CuInP2S6-type monolayer of CuGaP2S6 in its polar form, the polar form is taken with its dipole pointing up, doped by two symmetric gates, carriers at 300 K, atoms held fixed
functional: PBEsol with spin-orbit coupling
remark: not checked against measurements; rough if the carriers fill a light pocket
Fermi level position with respect to the VBM for 10×10¹³ holes/cm²: -99 meV
Fermi level position with respect to the VBM for 3×10¹³ holes/cm²: -26 meV
Fermi level position with respect to the VBM for 1×10¹³ holes/cm²: 15 meV
E_F relative to the CBM (n_s = 1×10¹³ cm⁻²): 78 meV
E_F relative to the CBM (n_s = 3×10¹³ cm⁻²): 204 meV